| formula | space group | theory | result |
|---|---|---|---|
| Ga3Ag2Ba2 | No. 12 | r2SCAN | EFG tensor eigenvalue V_zz for Ba 7.91 ×10²¹ V/m²; η_Q(Ba) 0.70; magnitude of C_Q(Ba) 45.1 MHz; highest Ba NQR frequency 24.3 MHz; EFG tensor eigenvalue V_zz for Ag 12.3 ×10²¹ V/m²; η_Q(Ag) 0.42 |
| Rh2NbTi3 | No. 123 | r2SCAN | EFG tensor eigenvalue V_zz for Nb 9.31 ×10²¹ V/m²; η_Q(Nb) 0.00; magnitude of C_Q(Nb) 72.0 MHz; highest Nb NQR frequency 12.0 MHz; EFG tensor eigenvalue V_zz for Rh -6.28 ×10²¹ V/m²; η_Q(Rh) 0.00 |
| C7H9LiO9S | No. 2 | r²SCAN+rVV10 | EFG tensor eigenvalue V_zz for Li 0.051 ×10²¹ V/m²; η_Q(Li) 0.30; magnitude of C_Q(Li) 0.049 MHz; highest Li NQR frequency 0.025 MHz; EFG tensor eigenvalue V_zz for S -1.93 ×10²¹ V/m²; η_Q(S) 0.13 |
| Ga11RhSr | No. 12 | r2SCAN | EFG tensor eigenvalue V_zz for Sr 3.99 ×10²¹ V/m²; η_Q(Sr) 0.49; magnitude of C_Q(Sr) 29.4 MHz; highest Sr NQR frequency 4.81 MHz; EFG tensor eigenvalue V_zz for Rh -1.12 ×10²¹ V/m²; η_Q(Rh) 0.67 |